First-principles data

PET-OMAD-S (machine-learned potential) predicts that orthorhombic Al2B3N5 [Imm2] has a θD from elastic constants of 1250 K.
HSE06 hybrid DFT gives orthorhombic Li5AgCu4 [Cmmm] a formation energy of -0.04 eV atom⁻¹.
HSE06 hybrid DFT predicts that Pb2MgS2Se [P-3m1] (on the lattice of Pb2CdS2Se) has a ⟨dNN⟩ of 2.888 Å and an average distance from the Mg site to its 6 nearest neighbors of 2.755 Å.
vdW-DF3-opt1 predicts that tetragonal ordered LiCl0.5I0.5 [I-42d] has a volume of 25.3 Å^3/atom.